DFT results

La5Au2O2 (lanthanum gold oxide) [Fmmm]
functional: r2SCAN+rVV10
C44: 18.0 GPa
C55: 23.2 GPa
C66: 21.8 GPa